Calculated properties

## titanium disilicide (space group Cmcm), substrate-free layer, 4.96 nm thick, parallel to the (010) plane, 36-atomic-layer slab, Si-terminated on both sides, unrelaxed spacing of 1.99 Å to the subsurface Ti layer, T = 300 K, transport along [100], projected onto atomic spheres
r2SCAN meta-GGA results
G_layer/G_total (ballistic, layer 7 from the top, Ti): 5.6 %
G_layer/G_total (ballistic, layer 8 from the top, Si): 0.4 %
G_layer/G_total (ballistic, layer 9 from the top, Si): 0.5 %
G_layer/G_total (ballistic, layer 10 from the top, Ti): 4.7 %
G_layer/G_total (ballistic, layer 11 from the top, Si): 1.0 %
G_layer/G_total (ballistic, layer 12 from the top, Ti): 5.0 %